Q: What does RPBE on r²SCAN geometries give for dissolved Sn in ZrB2 [P6/mmm] (rich limits set by the pure elements or spontaneous vacancies, ignoring other compounds) (remark: not checked against measurements; may not be converged with the cell's size; this route is in doubt)?
A: The equilibrium activation energy of diffusion as an interstitial, from its most stable site (Zr-rich) is 9.80 eV and the equilibrium activation energy of diffusion as an interstitial, from its most stable site (B-rich) is 11.76 eV.

Task: estimate the PBEsol ΔSCF on r²SCAN+rVV10 geometries result for a surface Ga atom (bonded to 5 O, and to O of the adsorbate; 1.8 Å below the adsorbate-free surface's top heavy atom) beside the adsorbed product of the step O-GaMe2* + O3 → O-GaMe(OOOMe)* (earlier: GaMe3 binds at O-H and loses Me as CH4) on (010) β-Ga<sub>2</sub>O<sub>3</sub> hydroxylated to 5.8 bridging and 5.8 terminal OH/nm² (coverage 0.73 per nm²) (remark: its lab check passed, but had no case like this; the product may have lower forms).
Answer: core-level Ga 2p3/2 binding-energy shift (relative to the substrate's own line) -0.18 eV